Simulation summary

orthorhombic TaSbO$_{5}$ (Cmcm, #63)
functional: revPBE
energy of formation: -1.91 eV per atom

orthorhombic TaOTe (Cmmm, #65)
functional: r2SCAN
volume: 18.5 Å³ per atom